Computed values

- 1T-silicon ditelluride, copper-on-silicon substitution (Cu$_{Si}$), substituted fraction x = 1/9: HSE (remark: doubtful: it includes the strain energy of another functional's geometry) ΔE$_{sub}$ 0.27 eV
- SiO$_2$ (silicon(IV) oxide) in Ibam, beryllium-on-silicon substitution (Be$_{Si}$) (site 2 of 2), substituted fraction x = 1/12: GGA-PBEsol ΔE$_{sub}$ 6.32 eV
- TlHSnF$_6$ in P1, antimony-on-tin substitution (Sb$_{Sn}$), substituted fraction x = 1/4: HSE (remark: doubtful: it includes the strain energy of another functional's geometry) ΔE$_{sub}$ 1.80 eV
- YbPdTl in P31m, zinc-on-thallium substitution (Zn$_{Tl}$), substituted fraction x = 1/9: GGA-PBEsol ΔE$_{sub}$ 0.02 eV